Computed values

ScCuSi in Pnma, geometry optimized at the r²SCAN level, axis convention b < a < c; PBEsol + Boltzmann transport with a constant mean free path (remark: not checked against measurements); three-axis average of the transverse orbital MR at a field-mean free path product of 100 T nm 2.5 %; three-axis average of the transverse orbital MR at a field-mean free path product of 1000 T nm 56 %; orbital contribution to the longitudinal magnetoresistance at Bλ = 100 T nm, averaged over x, y and z 0.73 %; orbital contribution to the longitudinal magnetoresistance at Bλ = 1000 T nm, averaged over x, y and z 10 %
Al-Nb co-doped m-HfO₂ (P21/c), 3.12 cat% Al and 3.12 cat% Nb, zero pressure, one Hf₃₀AlNbO₆₄ SQS; PBEsol (remark: not checked against measurements); calculated Eg (counting any defect levels) 3.02 eV
cubic BP, carbon-for-boron substitution; r2SCAN; number of unpaired electrons in the +1 charge state 0.0; number of unpaired electrons in the 0 charge state 1; on-site magnetic moment of C in the 0 charge state, integrated over the PAW sphere 0.08 Bohr magnetons
heavily doped GaAs (F-43m) with 1.56% substitution of As by S ([S] = 3.4×10²⁰ cm⁻³), periodic dopants in the neutral charge state, lattice vectors of the r2SCAN-relaxed undoped host, spin-orbit effects omitted; r2SCAN (remark: not checked against measurements); number of conduction electrons per impurity atom 1
Ti₂N in P4₂/mnm, Auᵢ diffusion; r2SCAN (remark: not checked against measurements); energy barrier for migration parallel to [001] 0.56 eV; migration barrier in all three dimensions 2.15 eV; E_sol of Au at the highest saddle point (μ_Au = E_bulk) 5.43 eV
InGaZnO₄ (amorphous, quench rate = 270 K/ps), O atom (bonded to 1 In and 2 Ga; 1.79 Å from the defect) at interstitial H (charge +1; as a hydroxyl; nearest metals Ga at 2.4 Å, Ga at 2.6 Å, In at 2.7 Å, In at 2.8 Å and Ga at 2.9 Å); r2SCAN (remark: such values missed their lab check; a learned potential made the glass); ¹⁷O C_Q 4.84 MHz; EFG asymmetry parameter η 0.53
the aqueous cleavage of the Sn-O bond of Sn(OH)3-OSn(OH)2CH3 (a cluster model of a tin-oxo resist) by H3PO4, 3 further explicit waters, etchant at 1 mol/L, a path on which the metal first binds the new group; PBE0-D3(BJ)/SMD//B3LYP-D4 (remark: this method missed its lab check; no saddle was found, so a constrained structure stands in for it; in ωB97M-V/SMD it lies below a neighboring minimum, so is no barrier from that side; includes the metal's uptake of water; the metal may hold too few waters; forms with a further bridge, which can be much lower, were left out); G(TS2) − G(separated reactants) for the Sn–O bond-breaking step at 25 °C -34.5 kJ/mol
MoOBr₂(a) → MoOBr(a) + Br(a) on the Mo(111) facet; RPBE//rev-vdW-DF2 (remark: the saddle has no imaginary mode on a rigid slab); intrinsic activation energy of the surface step, from the adsorbed reactant 0.12 eV
LaPd2Si2 in I4/mmm; r2SCAN (remark: not checked against measurements); product of bulk resistivity and electron mean free path for current along a, with constant mean free path 15.4 ×10⁻¹⁶ Ω m²; (ρ₀λ)_c, constant mean free path 8.58 ×10⁻¹⁶ Ω m²; direction-averaged ρ₀λ product (constant mean free path approximation) 12.2 ×10⁻¹⁶ Ω m²
aqueous Ge-H bond oxidation with AcOOH as the oxidant in the GeH(SiH₃)F-H cluster used to model SiGe, 1 M etchant plus 3 more explicit water molecules, one-step oxidation channel, not the lowest channel identified; ωB97M-V/SMD//B3LYP-D4 (remark: this method missed its lab check; probably too high, as this functional overestimates saddles with a long O-O bond; ωB97M-V's barriers for Ge and SiGe are far above those from measured etch rates); overall free-energy barrier ΔG‡ (25 °C, largest climb from the reactants or any earlier minimum) 131.1 kJ/mol
hexagonal GeO₂, nitrogen-for-oxygen substitution, charge +1, spin 1, about C1 symmetry, nucleus: O with 2 Ge at 1.72 to 1.77 Å, 2.79 Å from the atom with the most spin; HSE06 (remark: a lower, rearranged state exists); Np↑ − Np↓ in the atom's PAW sphere 0.039 electrons
aqueous reaction H2O2 + H14Si9 (SMILES [SiH2]1[SiH]2[SiH2][SiH]3[SiH2][SiH]1[SiH2][SiH]3[SiH2]2) → H2O + H14OSi9 (SMILES O1[SiH2][SiH]2[SiH2][SiH]3[SiH2][SiH]1[SiH]([SiH2]2)[SiH2]3), undissociated solutes at 1 mol L⁻¹ in pure water, no explicit solvent molecules; PBE0-D3(BJ)/SMD//B3LYP-D4 (remark: checked against only a few measurements); reaction free energy at 25 °C -446.9 kJ/mol